compound & symmetry & case & theory & result & measured \\
\hline
Al$_{4}$C$_{2}$Si & R3m & - & PET-MAD-S 1.6 (machine-learned potential) & softest optical mode frequency at q = 0 (negative if unstable) 105.0 1/cm & - \\
PtK$_{2}$Cl$_{4}$ & P4/mmm & - & PBE & softest optical mode frequency at q = 0 (negative if unstable) 69.00 1/cm & - \\
B2 NiAl & Pm-3m & +1% uniaxial strain along [111] & LDA & softest optical mode frequency at q = 0 (negative if unstable) 304.5 1/cm & - \\
Ca$_{3}$Na$_{2}$Te$_{4}$ & P$\bar{4}$3m & - & LDA & softest optical mode frequency at q = 0 (negative if unstable) 36.38 1/cm & - \\
Cs2SiF6 & Fm-3m & -2% uniaxial strain along [111] & r2SCAN+D3(BJ) & softest optical mode frequency at q = 0 (negative if unstable) 68.63 1/cm; orientationally averaged electronic relative permittivity ε$_{r}$,∞ 1.994; isotropically averaged refractive index n(λ → ∞) 1.412; optical anisotropy Δn (n$_{e}$ − n$_{o}$) 0.000 & unstrained Cs2SiF6 (cubic, Fm-3m): refractive index 1.391 (at 589 nm) \\
LuF$_{3}$ & P$\bar{3}$m1 & ε_[0001] = -1.2%, uniaxial & PBE & softest optical mode frequency at q = 0 (negative if unstable) 122.6 1/cm & - \\
WZ GaAs & - & (0001) biaxial strain, ε = -2.4% & PBE+D3(BJ) & softest optical mode frequency at q = 0 (negative if unstable) 50.84 1/cm & - \\
Hf$_{2}$Ni & Fm$\bar{3}$m & - & PBEsol & softest optical mode frequency at q = 0 (negative if unstable) 151.1 1/cm & - \\
GaAuZnO$_{4}$ & R3m & - & MACE-MPA-0 (machine-learned potential) & softest optical mode frequency at q = 0 (negative if unstable) -192.4 1/cm & - \\
Ag$_{3}$Co$_{3}$Fe$_{2}$ & Pmmm & - & EAM (force field) & softest optical mode frequency at q = 0 (negative if unstable) 99.20 1/cm & - \\
ordered Hf$_{0.5}$Ti$_{0.5}$VO$_{4}$ & C222 & - & MACE-MPA-0 (machine-learned potential) & softest optical mode frequency at q = 0 (negative if unstable) -312.2 1/cm & - \\
Na$_{6}$SbBi & P$\bar{6}$m2 & +2% strain along the [0001] axis, no transverse cell relaxation & LDA & softest optical mode frequency at q = 0 (negative if unstable) 39.78 1/cm & - \\
ZrN & P6$_{3}$/mmc & (0001) biaxial strain, ε = +1.6% & PET-OMAD-S (machine-learned potential) & softest optical mode frequency at q = 0 (negative if unstable) 165.9 1/cm & - \\
AlGa$_{2}$P$_{3}$ & P3m1 & (0001) biaxial strain, ε = -1% & PBEsol & softest optical mode frequency at q = 0 (negative if unstable) 72.53 1/cm & - \\
MoS$_{2}$ & - & freestanding sheet, uniaxial strain of +3% parallel to the shortest primitive vector, no Poisson relaxation & PBEsol & softest optical mode frequency at q = 0 (negative if unstable) 278.9 1/cm & - \\
rutile SnO$_{2}$ & - & (110) biaxial strain, ε = +1.2% & rigid-ion Morse (force field) & softest optical mode frequency at q = 0 (negative if unstable) 169.0 1/cm & - \\